First-principles data

Formula; System; Theory; Remark; Result
one O atom on free-standing monolayer h-BN with a Stone–Wales defect; the relaxed defect's two sides differ, and one is called the upper, at the transition state for passing through; r2SCAN+rVV10; "bonds of the sheet break open; the atom heals the defect"; "signed height above the sheet's mid-plane 0.09 Å; QTAIM charge of O -1.62 e; O magnetic moment integrated in the PAW sphere 0.00 μB; nearest-neighbor distance from guest O to sheet B 1.31 Å; maximum atomic displacement in the sheet 1.00 Å; energy penalty for distortion of the host sheet 3.45 eV"
one Zr atom on free-standing monolayer h-BN with a Stone-Wales defect; where it lands from above; r2SCAN+rVV10; "this method missed its lab check; the atom heals the defect"; z coordinate relative to the sheet's mid-plane 1.84 Å
one P atom on free-standing 1H-MoS2 monolayer containing one O_S substitution in the upper S sublayer; at the transition state for passing through; r2SCAN+rVV10; bonds of the sheet break open; "signed height above the sheet's mid-plane 0.42 Å; QTAIM charge of P 0.32 e; P magnetic moment integrated in the PAW sphere 0.01 μB; nearest-neighbor distance from guest P to sheet S 2.03 Å; nearest-neighbor distance from guest P to sheet Mo 2.23 Å; maximum atomic displacement in the sheet 0.92 Å"
one C atom interacting with a free-standing 1H-MoS2 monolayer containing one V_S on its top face; at the transition state for passing through; r2SCAN+rVV10; "bonds of the sheet break open; new bonds form within the sheet"; "signed height above the sheet's mid-plane 0.08 Å; QTAIM charge of C -0.76 e; C magnetic moment integrated in the PAW sphere 0.00 μB; nearest-neighbor distance from guest C to sheet S 1.79 Å; nearest-neighbor distance from guest C to sheet Mo 2.12 Å; maximum atomic displacement in the sheet 1.13 Å"